Computed values

Calculations on Au3Cu2 (space group R-3m) with HSE06 hybrid DFT (remark: doubtful: it includes the strain energy of another functional's geometry) yield a formation energy of 0.03 eV per atom.

With MACE-MPA-0 (machine-learned potential), we obtain for CrB-type YGe (space group Cmcm) a shear modulus (Hill average) of 53.85 GPa, a Young's modulus (Hill average) of 131.1 GPa, a Poisson's ratio (Hill average) of 0.217, a longitudinal speed of sound in a polycrystal of 5.056 km/s, a transverse speed of sound in a polycrystal of 3.041 km/s and an elastic Debye temperature of 351.9 K.

Calculations on CaSn2Bi2 (space group P63/mmc) with HSE06 hybrid DFT (remark: doubtful: the cell is unstable against strain in DFT) yield an elastic constant C11 of 48.09 GPa, an elastic constant C12 of 19.62 GPa, an elastic constant C13 of 15.65 GPa, an elastic constant C33 of 24.68 GPa and an elastic constant C44 of -6.81 GPa.

Calculations on AuPbSeF (space group P4/nmm) with r2SCAN meta-GGA (remark: without LO-TO splitting) yield a highest zone-center phonon of 246 cm⁻¹.

With OFR2, we obtain for MoO2 (space group C2/m) (remark: doubtful: it includes the strain energy of another functional's geometry) an energy relative to the Pa-3 structure of -4.34 meV/atom.

Calculations on CoPt3Pd4 (space group C2/m) (fixed CoPt3Ni4 cell) with DFT (PBEsol) yield a magnetic moment of 0.38 μB per atom.

With EAM (force field), we obtain for CoPt2Al5 (space group I4/mmm) an elastic constant C44 of 62.74 GPa, a Poisson's ratio (Hill average) of 0.343, a longitudinal speed of sound in a polycrystal of 5.128 km/s, a transverse speed of sound in a polycrystal of 2.507 km/s and an elastic Debye temperature of 339.9 K.

With HSE06 hybrid DFT, we obtain for cadmium sulphide (space group R3m) an electron effective mass of 0.17 electron masses. When CdS (phase not stated) is measured, the electron mass is 0.21 m_e (weighted average over directions).

With AM05, we obtain for Ti2NbTe4 (space group C2/m) a magnetic moment of 0.00 μB per atom.

Calculations on Ti2CSn (space group Ama2) with MACE-MPA-0 (machine-learned potential) yield a volume of 18.7 Å³ per atom.

With r2SCAN meta-GGA, we obtain for In4GaN5 (space group I-4) a lattice constant a of 7.733 Å, a lattice constant c of 4.902 Å, a density of 6.787 g/cm³, a mean distance to the nearest neighbour of 2.057 Å, a shortest distance from N to its first shell of neighbours of 1.964 Å and a longest distance from N to its first shell of neighbours of 2.167 Å.

With rVV10, we obtain for C2HI5 (space group Pnma) (P = 1.5 GPa) an electron effective mass of 0.53 electron masses.